orthorhombic chromium(III) molybdate
functional: r2SCAN+U shifted to the HSE06 gap
a-axis refractive index at 589 nm: 2.04
refractive index nb at 589 nm: 2.06
refractive index nc at 589 nm: 2.05

MnZr2TaO8 [C2/m]
functional: r2SCAN+U
3d orbital population per Mn atom (occupied states): 4.9
VBM-referenced center of mass of the occupied Mn 3d partial DOS: -3.57 eV
4d orbital population per Zr atom (occupied states): 1.7
VBM-referenced center of mass of the occupied Zr 4d partial DOS: -3.83 eV
5d orbital population per Ta atom (occupied states): 2.3
VBM-referenced center of mass of the occupied Ta 5d partial DOS: -4.36 eV

SrAg2NiF6 [#14]
functional: r2SCAN+U
4d orbital population per Ag atom (occupied states): 10
VBM-referenced center of mass of the occupied Ag 4d partial DOS: -0.77 eV
3d orbital population per Ni atom (occupied states): 8.1
VBM-referenced center of mass of the occupied Ni 3d partial DOS: -2.16 eV
2p orbital population per F atom (occupied states): 5.7
VBM-referenced center of mass of the occupied F 2p partial DOS: -3.53 eV

La2Ni3Zn5 [#115]
functional: r2SCAN
average volume per atom: 18 Å³ per atom

AuCd-type MoIr
functional: r2SCAN
Im ε_inter at ħω = 0.5 eV: 32
Im ε_inter at ħω = 0.75 eV: 23
Im ε_inter at ħω = 1 eV: 24
Im ε_inter at ħω = 1.25 eV: 23
Im ε_inter at ħω = 1.5 eV: 26
Im ε_inter at ħω = 2 eV: 27

K3NpMo2O10 [#2]
functional: r2SCAN
magnetic moment: 0.0 μ_B/atom

Y4Cu3Sb8 [I-42m]
functional: r2SCAN
DOS at the Fermi level: 0.28 per eV per atom

La12InSn3 [#123]
functional: r2SCAN
NN La–Sn separation: 3.56 angstrom
first-neighbor distance r(La–La): 3.57 angstrom
NN La–In separation: 3.58 angstrom